DFT results

* B4 C1 O4 (space group #82): SCAN hole mass (harmonic mean over directions) 1.666 m_e
* Cs2IrClBr5 (space group I4mm): GGA-PBEsol lattice constant a 7.365 Å, lattice constant c 10.62 Å, density 5.146 g/cm³, mean distance to the nearest neighbour 2.710 Å
* AuCu2SiS4 (space group I-42m): r²SCAN phonon-limited resistivity at 300 K 126 μΩ cm
* Br5 Cl1 Cs2 Sn2 (space group #26): HSE06 (remark: doubtful: the cell and its end members may not have kept one structure) energy of mixing from CsSnBr3 and CsSnCl3 in the Pnma structure 4.660 meV/atom
* BaMgNa2V2O8 (space group P-3): GGA-PBEsol static dielectric constant 14
* BaMgCu2 (space group R3m): GGA-PBEsol bulk modulus 36 GPa
* VAl2W3 intermetallic (space group #123): r2SCAN+SOC density of states within about 0.2 eV of the Fermi level 0.672 states/eV per atom
* Al5 As1 P4 (space group #119), under an applied pressure of 1 GPa: DD-RSH-CAM calculated band gap 2.4 eV
* scandium telluride (ScTe) (space group #194), under an applied pressure of 4.5 GPa: GGA-PBEsol (remark: without LO-TO splitting) highest zone-center phonon 257 cm⁻¹
* Pt1 Se1 Te1 (space group #156): PBEsol+SOC calculated band gap 0.0 eV
* Ca1 Co2 P1 Si1 (space group #107): BEEF-vdW formation energy -0.7 eV per atom
* strontium tin carbide (SrSnC) (space group #129): rVV10 calculated band gap 0.0 eV
* Sb3 Se2 (space group #166): HSE06 (remark: without LO-TO splitting) highest zone-center phonon 188 cm⁻¹
* barium lanthanum zinc germanide (BaLaZn2Ge2) (space group #164), fixed BaLaZn2Si2 cell: HSE03 density of states within about 0.2 eV of the Fermi level 0.485 states/eV per atom
* lead tin sulfide (Pb3SnS4) (space group #38): rVV10 lowest optical phonon at the zone centre (negative if imaginary) -39.18 cm⁻¹
* HfMoCu intermetallic (space group #129): PET-MAD-S 1.6 (machine-learned potential) volume 16 Å³ per atom
* LiIrTe2 (space group P-3m1), +6.75% shear strain between [11-20] and [1-100]: BEEF-vdW energy relative to the unstrained cell 15.05 meV/atom, shear stress 3.179 GPa
* hafnium indium nitride (HfIn3N4) (space group #221), (110) in-plane biaxial strain of +0.8%: SCAN+rVV10 volume 13 Å³ per atom
* CaLiBi intermetallic (space group #139): HSE06 elastic constant C33 75.22 GPa, elastic constant C44 11.04 GPa, Poisson's ratio (Hill average) 0.280, longitudinal speed of sound in a polycrystal 3.285 km/s, transverse speed of sound in a polycrystal 1.816 km/s, elastic Debye temperature 198.8 K
* Li2 Se4 Si1 Zn1 (space group #82): r²SCAN (remark: without LO-TO splitting) highest zone-center phonon 413 cm⁻¹
* Al4 Cd1 P4 Te1 (space group #160): SevenNet-0 (machine-learned potential) lowest optical phonon at the zone centre (negative if imaginary) 30.64 cm⁻¹
* magnesium platinum oxide (Mg2PtO4) (space group #74): GGA-PBEsol lowest optical phonon at the zone centre (negative if imaginary) 134.3 cm⁻¹, mean lattice thermal conductivity at 300 K 38.92 W/(m K), mean lattice thermal conductivity at 300 K with a single isotope of each element 39.67 W/(m K)
* chalcopyrite AgAlSe2 (space group I-42d): HSE06 formation energy -0.8 eV per atom
* rubidium scandium chloride (Rb2ScCl5) (space group #123), fixed Cs2ScCl5 cell: GGA-PBEsol calculated band gap 3.5 eV
* VAl intermetallic (space group #65): HSE06 density of states within about 0.2 eV of the Fermi level 0.408 states/eV per atom, mean Fermi velocity 4.821 10⁵ m/s
* TiCr5Ga2 intermetallic (space group #115): MACE-MPA-0 (machine-learned potential) shear modulus (Hill average) 105.2 GPa, Young's modulus (Hill average) 262.9 GPa, elastic constant C11 351.7 GPa, elastic constant C12 66.84 GPa, elastic constant C13 109.3 GPa, elastic constant C33 304.4 GPa
* thallium gallium aluminum nitride (Tl2GaAl2N5) (space group #119): GGA-PBEsol shear modulus (Hill average) 70.52 GPa, Young's modulus (Hill average) 183.8 GPa, elastic constant C11 276.3 GPa, elastic constant C12 64.72 GPa, elastic constant C13 128.9 GPa, elastic constant C33 203.7 GPa
* B1 Br1 O3 Pb2 (space group #150): PET-OMAD-S (machine-learned potential) bulk modulus 31 GPa
* As1 Cd2 O6 Y1 (space group #146): HSE06 density 6.683 g/cm³, mean distance to the nearest neighbour 1.951 Å, lattice constant a 5.456 Å, lattice constant c 14.01 Å, mean distance from the As site to its 6 nearest neighbours 1.843 Å
* YCo2B2 (space group I4/mmm): GGA-PBEsol resistivity times mean free path, ρλ (along c) 9.243 10⁻¹⁶ Ω m²
* cubic antiperovskite Ca3PbO: HSE06 calculated band gap 0.4 eV
* C2 Li1 O2 (space group #12): HSE06 calculated band gap 3.7 eV